DFT results

With r2SCAN, we obtain for NiSi2/BP(110) an interface energy per unit area of 1.43 J/m^2.
Calculations on TiSi on Si(111), with segregated Sr with r2SCAN yield an interface energy per unit area of 1.22 J/m^2.
Calculations on CaSi/Si(100), with Bi segregation with r2SCAN yield an interface energy per unit area of 0.56 J/m^2.
Calculations on Cr on N-terminated diamond(110) with r2SCAN yield an interface energy per unit area of 3.73 J/m^2.
With r2SCAN, we obtain for Mg2Cu/In2AsP(001) an interface energy per unit area of 0.04 J/m^2.
Calculations on Au2Bi/ZnO(000-1) with r2SCAN yield an interface energy per unit area of 0.79 J/m^2.
Calculations on VPt3/O-terminated diamond(100) with r2SCAN yield an interface energy per unit area of -1.60 J/m^2.
Calculations on Ni2In3/AlN(10-10) with r2SCAN yield an interface energy per unit area of 2.16 J/m^2.
With r2SCAN, we obtain for Mo2B on 6H-SiC(000-1) an interface energy per unit area of 2.50 J/m^2.
Calculations on NiSi2/Si(100), with In segregation with r2SCAN yield an interface energy per unit area of 0.70 J/m^2.
Calculations on YAg on β-Ga2O3(100) with r2SCAN yield an interface energy per unit area of -5.35 J/m^2.
With r2SCAN, we obtain for Pb/BAs(001) an interface energy per unit area of 0.55 J/m^2.
Calculations on TiSi2 on ZnSe(001) with r2SCAN yield an interface energy per unit area of 1.14 J/m^2.
With r2SCAN, we obtain for TiRe/InGaAs2(001) an interface energy per unit area of 0.07 J/m^2.
With r2SCAN, we obtain for Zr/BAs(001) an interface energy per unit area of -0.81 J/m^2.
With r2SCAN, we obtain for Re/InAs(100) an interface energy per unit area of 1.46 J/m^2.
Calculations on Cr3Ge on AlGaN2(10-10) with r2SCAN yield an interface energy per unit area of 2.72 J/m^2.
With r2SCAN, we obtain for ScRh/AlAs(001) an interface energy per unit area of 0.63 J/m^2.
Calculations on Au2Pb/Si(111) with r2SCAN yield an interface energy per unit area of 0.54 J/m^2.
Calculations on TaB2/InP(110) with r2SCAN yield an interface energy per unit area of 1.22 J/m^2.
Calculations on MoPt2Si3/AlAs(001) with r2SCAN yield an interface energy per unit area of 0.84 J/m^2.
Calculations on Ni3Sn4/GaAs(110) with r2SCAN yield an interface energy per unit area of 0.85 J/m^2.
With r2SCAN, we obtain for HfSi2/Si(110), with Mo segregation an interface energy per unit area of 0.98 J/m^2.
With r2SCAN, we obtain for TaPd3/β-Ga2O3(010) an interface energy per unit area of 1.07 J/m^2.